{"formula": "V_As near the Al2O3/In0.5Ga0.5As(110) interface", "case": "5.0 Å from interface 1 toward the In0.5Ga0.5As bulk, top (110) In0.5Ga0.5As/Al2O3 boundary, bonds to 2 Ga + 2 In", "xc": "HISS", "remark": "one site in one model; a metastable level in HSE06; includes a wider rearrangement of the stack; the same calculation in HSE06 missed its lab check", "thermodynamic charge transition level ε(0/-1) referenced to the In0.5Ga0.5As valence band maximum [eV]": 0.62}